Simulation summary

| Compound | Method | Remark | Δ‡H at 298 K (singlet PES, referenced to separated reactants) [kJ mol⁻¹] |
|---|---|---|---|
| protolytic cleavage of a ligand from Sn(CH3)4 by CH3C(O)OH yielding Sn(CH3C(O)O)(CH3)3 and CH4 in the gas phase | PBE0-D3(BJ)//ωB97X-D3(BJ) | the same calculation in ωB97M-V missed its lab check on activation energies | 93.5 |